Computed values

Within LDA, TiV2WN2 in Imm2 is found to have an electronic density of states near the Fermi level (within about 0.2 eV) of 0.810 states/eV per atom.
Within r²SCAN, orthorhombic Sc$_{2}$CuS(001) surface in Cmcm (11.2 Å film) is found to have a surface energy σ of 1.36 J m⁻².
monoclinic Ta$_{10}$Nb(001) surface in C2/m (14.2 Å film) was studied in r²SCAN, where its electronic density of states near the Fermi level (within about 0.2 eV) equals 1.129 states/eV per atom.
cubic Zn$_{5}$NiSe$_{8}$ in F$\bar{4}$3m was studied in PET-OMat-S (machine-learned potential), where its mean atomic volume equals 21.3 Å3/atom.
Mg4CuZn in I422 was studied in HSE06, where its calculated bandgap equals 0.00 eV.
Within HSE06, tetragonal Zr$_{2}$NbSi$_{2}$(101) surface in P4/mbm (11.4 Å film) is found to have an electronic density of states near the Fermi level (within about 0.2 eV) of 0.441 states/eV per atom.
Within HSE06, tetragonal hafnium(IV) silicate in I4$_{1}$/amd is found to have a directionally averaged hole effective mass (harmonic mean) of 2.280 mₑ.
monoclinic Rb$_{2}$H$_{2}$Te(010) surface in C2/c (5.9 Å film) was studied in HSE06, where its E$_{vac}$ − E$_{CBM}$ equals 0.97 eV.
Within GGA-PBEsol, orthorhombic KHfBr$_{2}$Cl in Cmcm is found to have a mean atomic volume of 27.9 Å3/atom.
Within LDA, the (100) surface of CoPdP in P4/nmm (7.1 Å film) (remark: doubtful) is found to have an electronic density of states near the Fermi level (within about 0.2 eV) of 0.577 states/eV per atom.
Within HISS, tetragonal TiTa$_{2}$Ru$_{5}$Al$_{2}$ in P4/mmm is found to have a calculated bandgap of 0.00 eV.
Within HSE12, monoclinic Al$_{6}$PAs$_{4}$Sb in Pm is found to have a calculated max. energy gap near E$_{F}$ of 1.728 eV and a calculated electronic gap between occupied and empty levels of 1.728 eV.
The (10-11) surface of AlB2-type CrB2 in P6/mmm (5.8 Å film) was studied in r²SCAN, where its electronic density of states near the Fermi level (within about 0.2 eV) equals 0.409 states/eV per atom, its spin polarisation near the Fermi level equals -26.68 % and its largest atomic spin magnetic moment equals 1.274 μB.
tetragonal LaRhSn$_{3}$(100) surface in I4mm (7.1 Å film) was studied in r²SCAN, where its surface energy σ equals 0.83 J m⁻².
Within HSE06, a neutral germanium vacancy (site 2 of 7) in monoclinic SnGe$_{7}$Si$_{4}$ in Pm (24-atom cell, from the pure elements) (remark: doubtful: it includes the strain energy of another functional's geometry) is found to have a ΔE$_{f}$ of 2.79 eV.
Within rVV10, trigonal Ga$_{7}$AlTe$_{4}$Se$_{4}$ in P3m1 (remark: doubtful: the result may have an error that comes from the set-up or the analysis) is found to have a calculated electronic gap between occupied and empty levels of 0.048 eV.